Calculated properties

Task: estimate the GGA-PBEsol result for Co₇Mo₅W [R3m].
Answer: density of states within about 0.4 eV of the Fermi level 1.158 states/eV per atom, spin polarisation near the Fermi level -4.49 % and largest spin moment on one atom 0.917 μB

Task: estimate the vdW-DF3-opt2 result for ordered CdSe₀.₅Te₀.₅ [P4/nmm] (remark: doubtful: it includes the strain energy of another functional's geometry).
Answer: formation energy -0.38 eV/atom

Task: estimate the r²SCAN result for the (10-11) surface of NaMnCl3 [R-3] (16.2 Å film).
Answer: electron affinity 2.71 eV

Task: estimate the rev-vdW-DF2 result for Ba2Bi [I4/mmm].
Answer: density of states within about 0.4 eV of the Fermi level 0.645 states/eV per atom

Q: What does r2SCAN+SOC give for a neutral As vacancy defect (VAs) (site 1 of 3) in Ag₆Ba₂As₅ [I4/mmm] (26-atom cell)?
A: The density of states within about 0.4 eV of the Fermi level is 0.264 states/eV per atom.

Task: estimate the HSE result for a neutral Rb-on-Cs antisite in CsRbY2Se4 [P-6m2] (32-atom cell, from the pure elements) (remark: doubtful: it includes the strain energy of another functional's geometry).
Answer: formation energy 0.02 eV

Q: What does TM give for the (010) surface of Rh₃Ir₂ [P2₁/m] (3.8 Å film)?
A: The density of states within about 0.2 eV of the Fermi level is 2.013 states/eV per atom.

Task: estimate the optB88-vdW result for a neutral Tc vacancy (6-fold site) in C14 Laves phase ScTc2 [P63/mmc] (36-atom cell, Sc-rich) (remark: doubtful: it includes the strain energy of another functional's geometry).
Answer: formation energy 1.91 eV

Q: What does GGA-PBEsol give for a neutral Mo vacancy defect (VMo) (site 1 of 3) in Al₁₀CuNiMo₄ [Pmmm] (32-atom cell, from the pure elements)?
A: The formation energy is 1.71 eV.

Task: estimate the r2SCAN+SOC result for AuPdSc₂ [P4/mmm].
Answer: mean Fermi velocity 5.746 10⁵ m/s

Task: estimate the GGA-PBEsol result for Bi at the Pb position (BiPb) (next to 1 Se and 5 Te) in ordered PbSe₀.₂₅Te₀.₇₅ [P1̄] (1 in 16).
Answer: substitution energy 0.84 eV

Task: estimate the r²SCAN result for the (101) surface of InFe₂Hf₃ [P4/mmm] (11.7 Å film).
Answer: computed band gap 0.00 eV